crystal & symmetry & system & method & remark & result \\
\hline
chalcopyrite MgGeAs$_2$ & - & - & PET-OMAD-S (machine-learned potential) & - & lowest optical phonon at the zone centre (negative if imaginary) 61.10 cm⁻¹ \\
intermetallic La$_2$NiZn & Amm2 & -1.5% biaxial strain in the (001) plane & HSE & - & theoretical band gap 0.00 eV \\
SrAg$_2$GeSi & I4mm & - & r²SCAN+D3(BJ) & - & density of states within about 0.2 eV of the Fermi level 0.287 states/eV per atom \\
Sr2MgAlIn2 & Cm & +0.75% uniaxial strain along [010] & PET-OMAD-S (machine-learned potential) & without LO-TO splitting & highest zone-center phonon 234 cm-1 \\